DFT results

Calculations on Fe3Co5 (space group I4/mmm) with DFT-PBEsol yield a D(E) averaged from about 0.4 eV below to about 0.4 eV above E_F of 1.304 states/eV per atom, a spin polarization near the Fermi level of -25.86 %, a Voigt–Reuss–Hill shear modulus of 80.36 GPa, a VRH Young's modulus of 213.5 GPa, a highest spin moment of any atom of 2.529 Bohr magnetons and a Poisson's ratio (Voigt–Reuss–Hill average) of 0.328.
Calculations on substitutional B on the Si site (next to 3 Ge and 1 Si) in Sn3Ge5Si4 (space group Pm) (25% B doping) with SG4 yield a D(E) averaged from about 0.4 eV below to about 0.4 eV above E_F of 0.175 states/eV per atom.
With optB88-vdW, we obtain for Bi substituting for Ta in TaNb3Mo (space group P-1) (1 in 6) a D(E) averaged from about 0.4 eV below to about 0.4 eV above E_F of 1.003 states/eV per atom.
With DFT-HSE06, we obtain for substitutional Fe on the Rh site in ZrRhP (space group Pnma) (sublattice concentration 1/8) a D(E) averaged from about 0.4 eV below to about 0.4 eV above E_F of 0.233 states/eV per atom.
With HSE03, we obtain for a neutral Au vacancy in La2AuCu2 (space group P4/mbm) (30-atom cell) a D(E) averaged from about 0.4 eV below to about 0.4 eV above E_F of 0.687 states/eV per atom.
With rev-vdW-DF2, we obtain for a neutral Ta-on-Zr antisite in a sheet of Zr2TaS6 (27 atoms/cell) (remark: doubtful: the cells may differ in a second way, such as a distortion that only some of them made, so their differences needn't come from the stated change) a D(E) averaged from about 0.4 eV below to about 0.4 eV above E_F of 0.312 states/eV per atom.
With r2SCAN+rVV10, we obtain for La6NO5 (space group C2/m) a D(E) averaged from about 0.4 eV below to about 0.4 eV above E_F of 0.411 states/eV per atom.
With MS-PBEl, we obtain for substitutional Au on the Mo site in A15 Mo3Ir (sublattice concentration 1/24) a D(E) averaged from about 0.4 eV below to about 0.4 eV above E_F of 0.900 states/eV per atom.
With DFT-PBEsol, we obtain for BaCu2O3 (space group Cmmm) a D(E) averaged from about 0.4 eV below to about 0.4 eV above E_F of 0.308 states/eV per atom.
Calculations on ordered Fe3Ga0.5Al0.5 (space group P4/mmm) with DFT-PBEsol yield a D(E) averaged from about 0.4 eV below to about 0.4 eV above E_F of 0.708 states/eV per atom, a spin polarization near the Fermi level of -16.91 %, a Voigt–Reuss–Hill shear modulus of 62.72 GPa, a VRH Young's modulus of 168.9 GPa, a c11 of 205.2 GPa and a c12 of 173.3 GPa.
Calculations on a neutral Al vacancy defect (site 2 of 4) in TiWPt2Al4 (space group Pmm2) (32 atoms/cell) with OFR2 yield a D(E) averaged from about 0.4 eV below to about 0.4 eV above E_F of 0.597 states/eV per atom.
With DFT-r2SCAN, we obtain for substitutional Hf on the Zr site in Zr6PtIn (space group Pm-3) (sublattice concentration 1/24) a D(E) averaged from about 0.4 eV below to about 0.4 eV above E_F of 0.968 states/eV per atom.
Calculations on CaAg2SnGe (space group Cmcm) with PBEsol+D3(BJ) yield a D(E) averaged from about 0.4 eV below to about 0.4 eV above E_F of 0.351 states/eV per atom.
With HSEsol, we obtain for a neutral Ga vacancy in V6IrGa (space group Pm-3) (32-atom cell) a D(E) averaged from about 0.4 eV below to about 0.4 eV above E_F of 0.680 states/eV per atom.
Calculations on a neutral Ir-on-Ge antisite in Ti2Mn2Ir2AlGe (space group P-4m2) (32 atoms/cell) with DFT-r2SCAN yield a D(E) averaged from about 0.4 eV below to about 0.4 eV above E_F of 0.479 states/eV per atom, a spin polarization near the Fermi level of 0.70 %, a total magnetization of the cell of 7.676 Bohr magnetons and a highest spin moment of any atom of 2.671 Bohr magnetons.
Calculations on Mn2Fe4PdNi5 (space group P2/m) with DFT-r2SCAN (remark: doubtful: it relaxed to a cell whose proportions differ from the given one's by over 8%) yield a D(E) averaged from about 0.4 eV below to about 0.4 eV above E_F of 0.596 states/eV per atom, a spin polarization near the Fermi level of -52.27 % and a highest spin moment of any atom of 3.795 Bohr magnetons.
With LDA (VWN), we obtain for La4PtNiPd2 (space group Pmm2) a D(E) averaged from about 0.4 eV below to about 0.4 eV above E_F of 0.779 states/eV per atom.
With r2SCAN+SOC, we obtain for Ca2NbPt3Ge4 (space group P-4m2) a D(E) averaged from about 0.4 eV below to about 0.4 eV above E_F of 0.423 states/eV per atom.
Calculations on TaNbMoP3 (space group Cm) with OFR2 yield a D(E) averaged from about 0.4 eV below to about 0.4 eV above E_F of 0.394 states/eV per atom.
Calculations on a neutral O interstitial in Cu5ZnO8 (space group F-43m) (28 atoms/cell) with r2SCAN+D4 yield a D(E) averaged from about 0.4 eV below to about 0.4 eV above E_F of 0.373 states/eV per atom, a spin polarization near the Fermi level of 18.95 %, a total magnetization of the cell of 14.22 Bohr magnetons and a highest spin moment of any atom of 0.966 Bohr magnetons.
Calculations on substitutional Sb on the S site (site 4 of 7) in NbW3S7Se (space group Cm) (sublattice concentration 1/14) with DFT-r2SCAN yield a D(E) averaged from about 0.4 eV below to about 0.4 eV above E_F of 0.264 states/eV per atom.
With GAM, we obtain for a neutral Ni vacancy defect (site 2 of 3) in La2Ni3P4 (space group P-4m2) (36 atoms/cell) a D(E) averaged from about 0.4 eV below to about 0.4 eV above E_F of 0.459 states/eV per atom.
Calculations on substitutional Pb on the Ga site in Ta4GaTe4Se4 (space group F-43m) (sublattice concentration 1/4) with DFT-HSE06 yield a D(E) averaged from about 0.4 eV below to about 0.4 eV above E_F of 0.524 states/eV per atom.
Calculations on a neutral Ta-on-W antisite (site 1 of 4) in Ta2W4Mo (space group Cm) (28 atoms/cell) with DFT-PBEsol yield a D(E) averaged from about 0.4 eV below to about 0.4 eV above E_F of 0.467 states/eV per atom.
With DFT-r2SCAN, we obtain for substitutional Mn on the Ru site in RuSn2 (space group I4/mcm) (sublattice concentration 1/8) a D(E) averaged from about 0.4 eV below to about 0.4 eV above E_F of 0.536 states/eV per atom, a spin polarization near the Fermi level of -10.00 %, a total magnetization of the cell of 4.61 Bohr magnetons and a highest spin moment of any atom of 3.989 Bohr magnetons.
Calculations on a neutral Ti-on-Te antisite (next to 3 Mn) in TiMnTe4 (space group P-3m1) (24 atoms/cell) with DFT-r2SCAN (remark: doubtful) yield a D(E) averaged from about 0.4 eV below to about 0.4 eV above E_F of 0.445 states/eV per atom, a spin polarization near the Fermi level of 27.98 %, a total magnetization of the cell of 11.85 Bohr magnetons and a highest spin moment of any atom of 3.713 Bohr magnetons.
Calculations on Y2Au (space group Pnma) with r2SCAN+SOC yield a D(E) averaged from about 0.4 eV below to about 0.4 eV above E_F of 0.760 states/eV per atom.
With OFR2, we obtain for In4Ga3Te6Se (space group P-1) a D(E) averaged from about 0.4 eV below to about 0.4 eV above E_F of 0.443 states/eV per atom.
With DFT-r2SCAN, we obtain for Nb3Mo3CuAl (space group R3) a D(E) averaged from about 0.4 eV below to about 0.4 eV above E_F of 1.036 states/eV per atom.
With DFT-HSE06, we obtain for a neutral Ga vacancy in Sc3GaO (space group P63/mmc) (30-atom cell) a D(E) averaged from about 0.4 eV below to about 0.4 eV above E_F of 0.735 states/eV per atom.
With DFT (LDA), we obtain for V3B2 (space group P4/mbm) a D(E) averaged from about 0.4 eV below to about 0.4 eV above E_F of 0.409 states/eV per atom.
With DFT-HSE06, we obtain for Mg4NiAu2 (space group R-3m) a D(E) averaged from about 0.4 eV below to about 0.4 eV above E_F of 0.297 states/eV per atom.